[r²SCAN+D3(BJ)] tetragonal Sc4TiIr5 (P4/mmm, tetragonal), (1 0 1) surface plane, thickness t = 12.2 Å: work function Φ = 3.58 eV
[r²SCAN+SOC] TiAl3-type Pd3In, Ag-on-In substitution, 1 of 8 replaced (remark: doubtful: it includes the strain energy of another functional's geometry): substitution energy = 1.81 eV